Simulation summary

An Ag dopant on a Ga site in β-Ga2O3 (space group No. 12) (charge +1, spin 1/2, on the Ga site with 6 O at a mean 2.00 Å, about C1 symmetry, nucleus: Ga with 4 O at 1.83 to 1.85 Å, 1.85 Å from the atom with the most spin) was studied in HSE06, where its ⁶⁹Ga nuclear quadrupole coupling eQV_zz/h equals 12.9 MHz, its nuclear quadrupole coupling asymmetry η equals 0.47, its ∫(ρ↑ − ρ↓) dV over the atom's Voronoi cell equals 0.001 electrons, its integrated s spin density inside the atomic PAW sphere equals -0.002 electrons, its p-projected spin magnetization within the atom's PAW sphere equals -0.002 electrons and its d-projected spin magnetization within the atom's PAW sphere equals 0.004 electrons.
Within dielectric-dependent r2SCAN hybrid on r2SCAN geometries, O on Sb's site at the Ga core of the 30° Shockley partial in GaSb (space group F-43m) (Burgers vector 1/6⟨112⟩, line along ⟨110⟩, glide plane (111), core structure: glide set, with its core atoms paired along the line, one defect per 17.3 Å of line) (remark: the same calculation in r2SCAN missed its lab check in Si; includes the potential of a charged line, which depends on the cell; an electronic state is unsure) is found to have a defect–dislocation binding energy at midgap E_F, q = +1 at the core and q = -1 in the bulk, positive for attraction of 1.02 eV.
A Sb dopant on a Zn site in zincite (ZnO) (net magnetization 0 μB (q = +3), 1 μB (q = +2), metastable geometry for q = +3) was studied in HSE06 (remark: one charge is never the lowest (negative U); from an extrapolated curve; such values missed their lab check), where its lattice relaxation energy in charge state +2, starting from the relaxed structure of charge state +3 equals 0.78 eV and its Huang–Rhys factor S for relaxation in charge state +2 from the geometry of charge state +3 equals 16.
Within ωB97M-V/SMD//B3LYP-D4 with no outer waters, the aqueous conversion of [Co(C2H8N2)3]²⁺ (octahedral, quartet, ligand bound by 6 amine N) to [Co(C2H8N2)3]²⁺ (octahedral, doublet, ligand bound by 6 amine N) (ligand, in any protonation state: ethylenediamine) (remark: not checked against measurements) is found to have a standard free energy change ΔG° at 25 °C of 33.9 kJ mol⁻¹.